DFT results

compound	symmetry	system	expt.	functional	remark	result
AgMgInSe3	Cm	-	-	evGW0@r2SCAN	-	theoretical direct band gap 1.262 eV
delafossite CuInO2	#166	-	-	GGA-PBEsol	-	elastic Debye temperature θ_D 336.6 K; C11 180.2 GPa; C12 79.08 GPa; C13 110.6 GPa; C33 343.5 GPa; C44 17.85 GPa
Sc2ZnHfO6	#146	-	-	GGA-PBEsol	-	average volume per atom 11.5 Å³ per atom
Na2MoBr6	#148	[11-20] axis strained uniaxially by -4.5%	-	r2SCAN+rVV10	-	near-Fermi-level density of states (DOS, window half-width ≈ 0.2 eV) 0.360 states/eV per atom; spin polarization near the Fermi level 100 %; maximum atom-resolved spin moment 1.673 Bohr magnetons; strain energy 4.725 meV/atom; uniaxial stress σ (positive in tension) -1.130 GPa
Mg3ZnSe4	#38	under biaxial strain of +2% in the (010) plane, other dimensions fixed	-	GGA-PBEsol	without LO-TO splitting	highest phonon wavenumber at q = 0 (without LO–TO splitting) 294 cm^-1
MgZrAg	P4/nmm	-	-	GGA-PBEsol	-	electrical resistivity at 300 K 11.0 μΩ cm
AlB2N3	#36	under biaxial strain of +3% in the (001) plane, other dimensions fixed	-	GGA-PBEsol	-	strain energy 29.94 meV/atom; ⟨σ_∥⟩ (tension positive) 21.07 GPa
SrCa2Ga4	Immm	-	-	GGA-PBEsol	-	lowest ω_opt(Γ) (< 0 if imaginary) 65.37 cm^-1
Mg2Si2PSbAs2	#5	-	-	r2SCAN+rVV10	-	formation energy -0.34 eV per atom
PdSn2	#225	[001] axis strained uniaxially by +3%	-	r²SCAN	-	lowest ω_opt(Γ) (< 0 if imaginary) 113.4 cm^-1
Ti2MoAu	#40	-	-	vdW-DF-cx	doubtful: the average over energy may be far from the value at the Fermi level itself, and can even change the other way	near-Fermi-level density of states (DOS, window half-width ≈ 0.2 eV) 0.802 states/eV per atom
PtIr2CuAl4	#99	-	-	GGA-PBEsol	-	electrical resistivity at 300 K 18.1 μΩ cm
ZnP2	#98	constrained to the CdP2 lattice	-	r²SCAN	-	mean NN distance 2.358 Å; ⟨d_NN⟩ (Zn site, 4-fold coordination) 2.630 Å
SrPdH6	#166	-	-	r²SCAN	-	average volume per atom 10.4 Å³ per atom
Cu3Sn	P63/mmc	+1.5% shear strain between [1-100] and [11-20]	-	AM05	doubtful	near-Fermi-level density of states (DOS, window half-width ≈ 0.2 eV) 0.284 states/eV per atom
SbTeO	I4/mmm	-	-	GGA-PBEsol	doubtful: two programs disagree under PBEsol	lowest ω_opt(Γ) (< 0 if imaginary) -78.27 cm^-1
ZrAgAl2	P4/mmm	-	-	HSE	-	near-Fermi-level density of states (DOS, window half-width ≈ 0.2 eV) 0.302 states/eV per atom; mean Fermi velocity ⟨v_F⟩ 7.201 10⁵ m/s; modulus of rigidity (Hill average) 63.73 GPa; Hill-averaged Young's modulus 160.2 GPa; C11 177.5 GPa; C12 79.96 GPa
Al4AsSb3	#156	-	-	PET-OMAD-S (machine-learned potential)	-	average volume per atom 27.5 Å³ per atom
CeRuAsO	#129	-	-	PBEsol+U+SOC	-	near-Fermi-level density of states (DOS, window half-width ≈ 0.2 eV) 1.308 states/eV per atom; maximum atom-resolved spin moment 0.521 Bohr magnetons; largest absolute orbital contribution to an atom's magnetic moment 0.513 Bohr magnetons
YCuMo2O8	#2	-	-	GGA-PBEsol	without LO-TO splitting	highest phonon wavenumber at q = 0 (without LO–TO splitting) 870 cm^-1
In6PAs5	#156	-	-	HSE	-	theoretical direct band gap 0.561 eV
Ga5In3N8	#156	-	-	r²SCAN	-	average volume per atom 12.9 Å³ per atom
In2AlGaSe6	#1	-	-	GGA-PBEsol	-	polycrystalline longitudinal elastic wave velocity v_l 3.165 km s⁻¹; S-wave velocity of the polycrystalline material 1.793 km s⁻¹; elastic Debye temperature θ_D 199.1 K
Mg2Au3Zn3	Amm2	-	-	GGA-PBEsol	-	near-Fermi-level density of states (DOS, window half-width ≈ 0.2 eV) 0.227 states/eV per atom
SrZn2Bi2	#164	-	-	DFT-LDA	-	near-Fermi-level density of states (DOS, window half-width ≈ 0.2 eV) 0.075 states/eV per atom
Mg3BN3	#176	-	-	GGA-PBEsol	without LO-TO splitting	highest phonon wavenumber at q = 0 (without LO–TO splitting) 1010 cm^-1
NaBO2	Cmc21	-1.5% uniaxial strain along [010]	unstrained NaBO2 (hexagonal, R-3c): density = 2.464 g/cm³	HSE	-	lattice parameter a 4.165 Å; unit-cell parameter b 11.38 Å; unit-cell edge length c 4.459 Å; density 2.067 g/cc; mean NN distance 1.579 Å; minimum distance from Na to its nearest neighbors 2.280 Å
Sr3AsBi	#59	-	-	r²SCAN	-	directionally averaged hole effective mass (harmonic mean) 0.811 mₑ
AlGa2P2Sb	#8	-	-	GGA-PBEsol	-	average volume per atom 22.7 Å³ per atom
Ag2In2Zr2Te5Se	#6	-	-	AM05	doubtful: it includes the strain energy of another functional's geometry	ΔH_mix relative to AgInZrTe3 (P21/m) and AgInZrSe3 (P21/m) 4.621 meV/atom
cubic ZnSe	-	-	band gap = 2.8 eV (cubic)	DFT-LDA	-	theoretical direct band gap 1.292 eV
La4Ga3Si5	Cm	-	-	GGA-PBEsol	-	formation energy -0.74 eV per atom